NdNi2P2 [I4/mmm] by r2SCAN -> volume per atom 14.6 Å^3/atom